Calculated properties

According to LAK on r2SCAN geometries, GaAs (F-43m) with Te on 3.12% of the As sites (6.9×10²⁰ cm⁻³) (periodic array of neutral dopants, at the undoped r2SCAN lattice, no spin-orbit coupling) (remark: not checked against measurements) has a ratio of doped to pristine band group velocity at the Fermi level, with supercell folding corrected for of 1, a spectral weight of the unfolded band at the Fermi surface of 98 %, a Te character of the band at the Fermi surface of 2.0 % and a fraction of the band on the replaced host atom prior to doping, at the Fermi surface of 1.2 %.

At the HSE06 on r2SCAN geometries level, 4H-SiC (P63mc) with Sb on 2.08% of the Si sites (1.0×10²¹ cm⁻³) (periodic array of neutral dopants, site beside 4 C (hexagonal), at the undoped r2SCAN lattice, site symmetry 3m, no spin-orbit coupling) (remark: not checked against measurements; another form is close in energy, and other methods may prefer it) shows a ratio of doped to pristine band group velocity at the Fermi level, with supercell folding corrected for of 1.01, a spectral weight of the unfolded band at the Fermi surface of 99 %, a Sb character of the band at the Fermi surface of 7.1 % and a fraction of the band on the replaced host atom prior to doping, at the Fermi surface of 1.5 %.

At the TASK on r2SCAN geometries level, ZnO (hexagonal, P63mc) with 6.25% Be occupancy on the Zn site (2.6×10²¹ cm⁻³) (periodic dopants in charge state q = 0, undoped lattice parameters from r2SCAN, w/o SOC) (remark: not checked against measurements) shows a conduction electron group velocity as a fraction of the undoped band's at the filling level for one electron per dopant atom, corrected for folding by the dopant superlattice of 0.96, an unfolded CB spectral weight at EF assuming 1 e⁻ per dopant of 95 %, a projection of the conduction band onto Be atoms at the Fermi energy for one electron per dopant atom of 1.1 % and a site-projected conduction-band weight (replaced atom, before doping, at the level reached with one electron per dopant) of 2.7 %.

According to r2SCAN, Ia-3 In₂O₃ containing 1.9×10²¹ Ge atoms/cm³ in place of 6.25% of the In atoms (dopants: neutral and periodic, site neighbors: 6 O, lattice: undoped r2SCAN, site symmetry: -3, SOC: off) (remark: not checked against measurements; another form is close in energy, and other methods may prefer it) has a ratio of doped to pristine band group velocity at the Fermi level, with supercell folding corrected for of 1, a spectral weight of the unfolded band at the Fermi surface of 95 %, a Ge character of the band at the Fermi surface of 3.4 % and a fraction of the band on the replaced host atom prior to doping, at the Fermi surface of 3.5 %.

According to LAK on r2SCAN geometries, InGaZnO₄ (R3m) containing 1.4×10²¹ cm⁻³ of Lu_In defects (11.1% of In sites) (non-SOC calculation, crystal with distinct Ga and Zn layers, ordered array of charge-neutral dopants, undoped lattice constants from r2SCAN) (remark: not checked against measurements) has a conduction electron group velocity as a fraction of the undoped band's at the filling level for one electron per dopant atom, corrected for folding by the dopant superlattice of 0.99, an unfolded CB spectral weight at EF assuming 1 e⁻ per dopant of 97 %, a projection of the conduction band onto Lu atoms at the Fermi energy for one electron per dopant atom of 0.9 % and a site-projected conduction-band weight (replaced atom, before doping, at the level reached with one electron per dopant) of 2.9 %.

According to HSE06 on r2SCAN geometries, As-doped 4H-SiC (P6₃mc, 1.0×10²¹ cm⁻³, 2.08% of Si sites substituted) (ordered array of neutral impurities on quasi-cubic (k) sites, 4 nearest-neighbor C, pure host's r2SCAN lattice, local symmetry 3m, spin-orbit coupling neglected) (remark: not checked against measurements; another form is close in energy, and other methods may prefer it) has a ratio of doped to pristine band group velocity at the Fermi level, with supercell folding corrected for of 0.98, a spectral weight of the unfolded band at the Fermi surface of 96 %, an As character of the band at the Fermi surface of 6.2 % and a fraction of the band on the replaced host atom prior to doping, at the Fermi surface of 1.3 %.

At the HSE06 on r2SCAN geometries level, C2/m β-Ga₂O₃ with 8.33% Mo-for-Ga substitution (3.2×10²¹ dopants per cm³) (neutral dopant in a periodic supercell, site coordinated by 6 O, undoped r2SCAN lattice parameters, without SOC) (remark: not checked against measurements) shows a conduction electron group velocity as a fraction of the undoped band's at the filling level for one electron per dopant atom, corrected for folding by the dopant superlattice of 0.91, an unfolded CB spectral weight at EF assuming 1 e⁻ per dopant of 88 %, a projection of the conduction band onto Mo atoms at the Fermi energy for one electron per dopant atom of 5.9 % and a site-projected conduction-band weight (replaced atom, before doping, at the level reached with one electron per dopant) of 4.1 %.

At the r2SCAN level, bulk InAs (F-43m) in which Al substitutes for 6.25% of the In (N_Al = 1.1×10²¹ cm⁻³) (periodic dopant array, charge state q = 0, cell fixed to the undoped r2SCAN+rVV10 lattice, no SOC) (remark: not checked against measurements) shows a conduction electron group velocity as a fraction of the undoped band's at the filling level for one electron per dopant atom, corrected for folding by the dopant superlattice of 0.99, an unfolded CB spectral weight at EF assuming 1 e⁻ per dopant of 98 %, a projection of the conduction band onto Al atoms at the Fermi energy for one electron per dopant atom of 1.5 % and a site-projected conduction-band weight (replaced atom, before doping, at the level reached with one electron per dopant) of 3.4 %.